Simulation summary

Within PET-OMat-S (machine-learned potential), Li4Ga4SSe7 (#156) (remark: doubtful: it includes the strain energy of another functional's geometry) is found to have a formation energy of -0.51 eV atom⁻¹. Within optB86b-vdW, PbSnSSe (#25) (-2.25% biaxial strain in the (001) plane, other dimensions held) is found to have an elastic strain energy of 11.25 meV atom⁻¹ and an average in-plane stress (σ_xx + σ_yy)/2 (tensile > 0) of -3.017 GPa. CuAu-I-type Ga2SbAs (-0.8% biaxial strain in the (110) plane) was studied in MACE-MPA-0 (machine-learned potential), where its lowest zone-center optical phonon frequency (negative if imaginary) equals 62.99 cm⁻¹. Within PBE, Mn2Ir5AlB2 (#127) is found to have a magnetic moment per atom of 0.00 μB per atom. An atomically thin sheet of Hf3Se5S (+2.4% biaxial strain in its plane) was studied in TPSS, where its electron effective mass m* equals 0.41 m_e. Within PBEsol, Ge2Si3C3Sn2 (#160) (-1% biaxial strain in the (0001) plane) (remark: doubtful: the k-mesh, or the interpolation on it, may be too coarse) is found to have a mean density of states in a window of roughly ±0.2 eV centred on E_F of 0.092 states/eV per atom. Within PBE, an atomically thin sheet of NbS2 is found to have a vacuum work function of 6.07 eV. Within PBEsol, a sheet of VFeBr6 (-0.8% biaxial strain in its plane) (remark: not the ground state) is found to have a calculated E_g of 0.00 eV. Within PBEsol, ZrTiO4 (C2/m) (+0.75% biaxial strain in the (010) plane) is found to have a unit-cell parameter a of 12.80 Å, a length of lattice vector b of 3.842 Å, a c of 6.815 Å, a calculated density of 4.210 g/cm³, an average nearest-neighbor distance of 1.909 Å and a minimum first-shell distance around O of 1.756 Å. When unstrained ZrTiO4 (orthorhombic, Pbcn) is measured, the density is 5.15 g/cm³ (theoretical density from unit cell). Within PBE+D3(BJ), ReSTe (P63mc) is found to have a mean density of states in a window of roughly ±0.2 eV centred on E_F of 0.776 states/eV per atom. Within PBE+U, Ba4La2Ni6O13 (#69) is found to have a formation energy of -2.23 eV atom⁻¹. Within PBEsol, Pb2HfTiO6 (#38) (remark: without LO-TO splitting) is found to have a highest phonon wavenumber at q = 0 (without LO–TO splitting) of 792 cm⁻¹. ZrMoN2 (R-3m) was studied in PBE, where its mean density of states in a window of roughly ±0.2 eV centred on E_F equals 0.550 states/eV per atom and its ⟨v_F⟩ equals 4.741 10⁵ m/s. Within SCAN, ZrTiSi4 (F222) (at 2.5 GPa) is found to have a mean density of states in a window of roughly ±0.2 eV centred on E_F of 0.335 states/eV per atom. Within r2SCAN+rVV10+SOC, trigonal Te (P3121) (at 8 GPa) (remark: doubtful) is found to have a lowest zone-center optical phonon frequency (negative if imaginary) of 84.69 cm⁻¹. Within PBEsol, In2ScAlAs4 (#156) is found to have a V/N of 26.8 Å³/atom. Ni2PdIn3 (Cmmm) (at 3 GPa) was studied in PET-OMAD-S (machine-learned potential), where its V/N equals 17.4 Å³/atom. BaSrZrSnO6 (F-43m) (+3% uniaxial strain along [001]) was studied in HSE06@PBE, where its calculated E_g equals 5.94 eV. AlIn3NSb3 (#160) was studied in LDA, where its formation energy equals -0.01 eV atom⁻¹. MoW (Cmmm) was studied in PBEsol (remark: without LO-TO splitting), where its highest phonon wavenumber at q = 0 (without LO–TO splitting) equals 253 cm⁻¹. Within PBE, SrV2C2 (#99) (spins ferromagnetic) is found to have a mean density of states in a window of roughly ±0.4 eV centred on E_F of 0.712 states/eV per atom, a spin polarization ratio near the Fermi energy of -1.73 % and a largest atomic spin magnetic moment of 0.190 μB. Within vdW-DF-C09, MnRu (#38) is found to have a mean density of states in a window of roughly ±0.4 eV centred on E_F of 1.073 states/eV per atom. YPd4B (#191) was studied in LAK, where its calculated E_g equals 0.00 eV. Al3As2Sb (#119) was studied in r2SCAN (remark: doubtful), where its electron effective mass m* equals 0.34 m_e.